Simulation summary

Compound & Symmetry & Method & Remark & E_f [eV atom⁻¹] & measured \\
\hline
Ta2HfS2Se4 & P3m1 & TM & doubtful: it includes the strain energy of another functional's geometry & -1.05 & - \\
Ag3YSb2 & P-3m1 & DFT-HSE06 & doubtful: it includes the strain energy of another functional's geometry & -0.43 & - \\
Fe5Ge & Cmmm & DFT (LDA) & doubtful: it includes the strain energy of another functional's geometry & 0.02 & - \\
Ag3Cl5 & C2/m & PET-OMat-S (machine-learned potential) & doubtful: it relaxed to a cell whose proportions differ from the given one's by over 8% & -0.59 & - \\
Sn4NiCuZrHf & Pmm2 & DFT-r2SCAN & - & -0.30 & - \\
CoPd4Ni2Ag & P4mm & DFT-HSE06 & doubtful: it includes the strain energy of another functional's geometry & -0.19 & - \\
AgRuNi2C & P4/mmm & AM05 & - & 0.24 & - \\
WSnS4 & Pmma & DFT-PBEsol & doubtful: the cells may differ in a second way, such as a distortion that only some of them made, so their differences needn't come from the stated change & -0.37 & - \\
CoRu3WSi5 & P4mm & RPA@r2SCAN & - & -0.33 & - \\
MnIr4CuGa2 & P4/mmm & SCAN & not the ground state; doubtful: it includes the strain energy of another functional's geometry & -0.29 & - \\
C13H17I2N5O2Pt & P-1 & rVV10 & - & -0.21 & - \\
ZrTi2C & P63/mmc & PET-OMat-S (machine-learned potential) & - & -0.46 & - \\
C9H6FNO3Te & P-1 & r2SCAN+D3(BJ) & - & -0.18 & - \\
SnGaBa2P & P21/m & DFT-r2SCAN & - & -0.93 & - \\
PbCu2SeS2 & Cc & DFT-PBEsol & - & -0.23 & - \\
ordered ZrW0.5Mo0.5 & P4mm & DFT-r2SCAN & - & 0.05 & - \\
RbGeTe2 & I4/mcm & DFT-PBEsol & - & -0.46 & - \\
AlIn2NiO6 & R3 & r2SCAN-L & doubtful: it includes the strain energy of another functional's geometry & -1.86 & - \\
FeMn & P-3m1 & DFT (LDA) & doubtful: it includes the strain energy of another functional's geometry & 0.06 & - \\
IrCo3Ti4As4 & P-43m & PET-OMat-S (machine-learned potential) & - & -0.81 & - \\
Ga2V7O6 & C2/m & DFT-r2SCAN & doubtful: a missing or small moment may come from starting with too little spin, or none & -1.72 & - \\
MoPt3 & Pmmm & DFT (LDA) & doubtful: it includes the strain energy of another functional's geometry & -0.27 & - \\
Zn3Mg3Se5Te & P3m1 & DFT-PBEsol & - & -0.87 & - \\
Hf4InC3 & P63/mmc & OFR2 & doubtful: it includes the strain energy of another functional's geometry & -1.01 & - \\
SnInAs & I4mm & PET-OMat-S (machine-learned potential) & - & 0.06 & - \\
C2N2Se3 & Pnma & DFT-PBEsol & doubtful: it includes the strain energy of another functional's geometry & 0.54 & - \\
Y3Co2Si3 & C2/m & DFT-r2SCAN & - & -0.59 & - \\
CaSiOSe2 & P212121 & DFT-HSE06 & - & -1.88 & - \\
ZnCoTi2 & P4/mmm & vdW-DF & doubtful: it includes the strain energy of another functional's geometry & -0.26 & - \\
CdAu2GeS4 & Pmn21 & LAK & doubtful: it includes the strain energy of another functional's geometry & -0.40 & - \\
SiO2 & I41/amd & DFT (LDA) & - & -3.07 & SiO2 (α-quartz, P3121): formation enthalpy = -911 kJ/mol (298 K) \\
ordered CaAl0.5Ga0.5N & I-4m2 & PET-MAD-S 1.6 (machine-learned potential) & - & -0.92 & - \\